Crystal & Symmetry & Functional & Near-Fermi-level density of states (DOS, window half-width ≈ 0.2 eV) [states/eV per atom] \\
\hline
hexagonal RhSrP & P-6m2, No. 187 & rMS-RPBEl & 0.849 \\
tetragonal Zn$_2$Rh$_3$Mo & P4/mmm, No. 123 & HSE06 & 0.441 \\
monoclinic Re$_2$WS$_5$Te & Cm, No. 8 & SCAN+rVV10 & 0.185 \\
tetragonal W$_3$TiTa & I4mm, No. 107 & rMS-RPBEl & 0.902 \\